DFT results

* BaSc2Si2O8 [No. 147]: DFT (PBEsol) hole effective mass (harmonic mean over directions) 5.673 m_0
* SiO2 [Fd-3m], at 1.5 GPa: DFT (PBEsol) (remark: doubtful) hole effective mass (harmonic mean over directions) 1.524 m_0
* NaLiNb2O6 [R3], -1.5% uniaxial strain along [0001]: DFT (PBE) hole effective mass (harmonic mean over directions) 2.977 m_0, strain-induced change in total energy 1.520 meV atom⁻¹, uniaxial stress (tension positive) -2.488 GPa
* Cd5ZnS6 [No. 12]: DFT (PBE) (remark: doubtful) hole effective mass (harmonic mean over directions) 0.673 m_0
* ZrGeO4 [No. 65]: DFT (PBEsol) hole effective mass (harmonic mean over directions) 1.699 m_0, modulus of rigidity (Hill average) 93.35 GPa, Hill-averaged Young's modulus 243.7 GPa, Poisson's ratio from the Hill-averaged bulk and shear moduli 0.305, polycrystalline longitudinal elastic wave velocity vl 7.731 km s⁻¹
* Ba3HfTi2O9 [No. 123], at 15 GPa: GLLB-SC (remark: doubtful) hole effective mass (harmonic mean over directions) 0.743 m_0
* Pb2SnTiO6 [R3m]: PBE+rVV10L hole effective mass (harmonic mean over directions) 0.880 m_0
* InAu7O4 [No. 12]: DFT (PBEsol) (remark: doubtful) hole effective mass (harmonic mean over directions) 1.000 m_0
* Mg2MnSe3 [C2/m], -1% biaxial strain in the (100) plane: DFT (PBEsol) hole effective mass (harmonic mean over directions) 0.495 m_0, maximum spin magnetic moment on a single atom 4.192 μB, strain-induced change in total energy 1.752 meV atom⁻¹, average of the two in-plane principal stresses (tension taken as positive) -1.402 GPa
* rhombohedral Al4C3, +4.5% biaxial strain in the (0001) plane: DFT (PBEsol) hole effective mass (harmonic mean over directions) 0.635 m_0
* cubic perovskite YAlO3: r²SCAN+rVV10 hole effective mass (harmonic mean over directions) 0.750 m_0, modulus of rigidity (Hill average) 157.8 GPa, Hill-averaged Young's modulus 383.9 GPa, C11 418.7 GPa, C12 129.3 GPa
* cubic BaTiO3 [Pm-3m], -1.2% uniaxial strain along [110]: DFT (PBEsol) (remark: doubtful) hole effective mass (harmonic mean over directions) 1.142 m_0
* TiSnS4 [No. 82]: DFT (PBEsol) hole effective mass (harmonic mean over directions) 0.767 m_0, modulus of rigidity (Hill average) 11.05 GPa, Hill-averaged Young's modulus 27.49 GPa, C11 24.91 GPa, C12 7.38 GPa
* WN2 [No. 227], +4.5% uniaxial strain along [001], other dimensions held: DFT (PBEsol) (remark: doubtful) hole effective mass (harmonic mean over directions) 0.192 m_0
* ScGaO3 [No. 155]: vdW-DF-cx (remark: doubtful) hole effective mass (harmonic mean over directions) 1.432 m_0
* TaNbV2O10 [No. 6]: PW91 hole effective mass (harmonic mean over directions) 2.474 m_0